Computed values

[PBE] MnTiAsP (No. 156): E_form = -0.7 eV atom⁻¹
[PBEsol] ordered GeZr0.5Ti0.5O3 (No. 160): E_form = -2.4 eV atom⁻¹